First-principles data

| Crystal | System | Functional | Remark | F binding energy relative to interstitial F 5.1 Å into a-InGaZnO4, positive if bound, E_F at the CBM of a-InGaZnO4 [eV] |
|---|---|---|---|---|
| O-site N with added F close to the a-SiO2/a-InGaZnO4 interface | within non-crystalline InGaZnO4, 1.3 Å from interface no. 1 | r2SCAN meta-GGA | one site in one model; its depth differs with its charge; not checked against measurements | -0.01 |